DFT results

an N dangling bond (backed by two Si) with O in place of the N near the interface of Si3N4 on the polar faces of Al0.25Ga0.75N, 1.8 Å into the amorphous Si3N4 from interface 2, the N face, (000-1), of Al0.25Ga0.75N against Si3N4 by r²SCAN (remark: one site in one model; one charge is only metastable; a nearby site is lower; a lower state of another sort isn't counted; the same calculation in HSE06 missed its lab check) => ε(0/-1) − E_VBM, Al0.25Ga0.75N 4.43 eV